Calculated properties

the reaction SiCl2N(CH3)2* → N(CH3)2* + SiCl2* on Si-terminated tetragonal MoSi2(112) / harmonic transition-state theory on RPBE//rev-vdW-DF2 / log10 of the forward rate constant in s⁻¹ (200 °C): 10.8 / log10 of the forward rate constant in s⁻¹ (300 °C): 11.2 / log10 of the forward rate constant in s⁻¹ (400 °C): 11.5 / log10 of the backward rate constant in s⁻¹ (300 °C, per site at unit coverages): 7.6
the reaction BHCl* → BH* + Cl* on Mo(110) / harmonic transition-state theory on r2SCAN+rVV10//rev-vdW-DF2 (remark: the same calculation in rev-vdW-DF2 missed its lab check on barriers) / log10 of the forward rate constant in s⁻¹ (200 °C): 9.6 / log10 of the forward rate constant in s⁻¹ (300 °C): 10.1 / log10 of the forward rate constant in s⁻¹ (400 °C): 10.5 / log10 of the backward rate constant in s⁻¹ (300 °C, per site at unit coverages): 2.4
surface decomposition of SiFN(CH3)2* to SiN(CH3)2* + F* on the Si termination of CoSi2(111) / harmonic transition-state theory on r2SCAN+rVV10//rev-vdW-DF2 (remark: the same calculation in rev-vdW-DF2 missed its lab check on barriers) / log10 of the forward rate constant in s⁻¹ (200 °C): 4.2 / log10 of the forward rate constant in s⁻¹ (300 °C): 5.9 / log10 of the forward rate constant in s⁻¹ (400 °C): 7.1 / log10 of the backward rate constant in s⁻¹ (300 °C, per site at unit coverages): 6.7
the reaction SiH2I2* → SiH2I* + I* on Si/Ti-terminated C54-TiSi2(131) (axes a < b < c) / harmonic transition-state theory on rev-vdW-DF2 (remark: this method missed its lab check on barriers; an adsorbate has partly split; it probably has a faster way to split) / log10 of the forward rate constant in s⁻¹ (200 °C): 11.6 / log10 of the forward rate constant in s⁻¹ (300 °C): 11.7 / log10 of the forward rate constant in s⁻¹ (400 °C): 11.8